Computed values

Si0.5Ge0.5(100)-(2×1), with one H on each dimer atom, then modified (H replaced by F: 1.6 per nm²), recoil ejection of F from the surface, topmost F, bonded to 1 surface Si atom, initial velocity along the outward normal, 1.22 nm² supercell, T = 0 K by PBEsol on r2SCAN geometries (remark: not checked against measurements) -> unrelaxed binding energy of F (cost of removal as a neutral atom, all atoms fixed) 6.21 eV
bare (110) face of molybdenum, reaction MoO2Cl2 → MoO2Cl* + Cl* at a full inhibitor layer of 1,2,4-triazole (bound by triazole → C2H3N3*; 2.6 per nm²), less one molecule per cell,, slab cell with a surface area of 1.54 nm² by optB88-vdW//r2SCAN+rVV10 (remark: not checked against measurements) -> reaction energy to the adsorbed products, relative to the separated reactants -4.61 eV
AlH2I adsorbed on the Cu(111) surface by r2SCAN+rVV10//rev-vdW-DF2 (remark: the same calculation in rev-vdW-DF2 missed its lab check on binding energies) -> harmonic Gibbs free energy of adsorption at 10 Pa and 200 °C -1.20 eV, harmonic Gibbs free energy of adsorption at 10 Pa and 300 °C -0.94 eV, harmonic Gibbs free energy of adsorption at 10 Pa and 400 °C -0.69 eV
CH3CH2CH2C* on Al/Ir-terminated IrAl(110) by rev-vdW-DF2 (remark: this method missed its lab check) -> formation energy with CH4(g) and H2(g) as reference states 2.76 eV
gaseous BCl2(acac), name: (acetylacetonato)dichloroborane by binary-encounter-Bethe (BEB) theory on Hartree-Fock orbitals with an ωB97M-V threshold (remark: not checked against measurements) -> maximum total ionisation cross section by electron impact 20.7 Å², electron energy at which the ionization cross section peaks 79 eV
HfO2 in Pca21, Si atom occupying a Hf lattice site, lowest-energy configuration for each charge state by r2SCAN (remark: not checked against measurements) -> (+/0) level relative to the valence band maximum 0.28 eV, ∂(ε(+1/0) − E_VBM)/∂P -2 meV/GPa, pressure coefficient of the energy separation from the (+1/0) level up to the CBM 14 meV/GPa
amorphous In-Ga oxide (In:Ga = 1:1), In atom (bonded to 6 O at 2.02 to 2.47 Å), defect-free, quenched sample 1 by HSE06 on r2SCAN geometries (remark: such values missed their lab check, which had only other elements; a learned potential made the glass) -> ¹¹⁵In quadrupolar coupling constant C_Q -298 MHz
Zn in place of one Si atom in the top plane of the Si-terminated hexagonal MoSi2(10-11) surface by BEEF-vdW on rescaled rev-vdW-DF2 geometries (remark: the same calculation in rev-vdW-DF2 missed its lab check on pure metals) -> substitution energy of Zn for Si relative to bulk Zn and bulk Si 0.63 eV, energy of segregation from the corresponding site 4.5 Å deep to this site (negative if favorable) -0.36 eV